amorphous InGaZnO4, Zn atom (with a share of the trapped electrons; neighbours O at 1.99, 1.99 and 2.17 Å; nearest metal Ga at 2.43 Å; 4.09 Å from the defect) at interstitial H (charge -1; as a hydroxyl; nearest metals In at 2.5 Å, Ga at 2.6 Å, Ga at 2.7 Å, In at 2.8 Å and Ga at 2.9 Å); HSE06 ΔSCF on r2SCAN geometries (remark: not checked against measurements; a learned potential made the glass; metals trap two of the electrons, and in HSE06 such forms are almost never as stable as charge +1; without the cell's charged background, about 0.2 eV higher per unit of positive charge); core-electron binding energy shift ΔCEBE of Zn 2p from the Zn mean in the defect-free film: 0.06 eV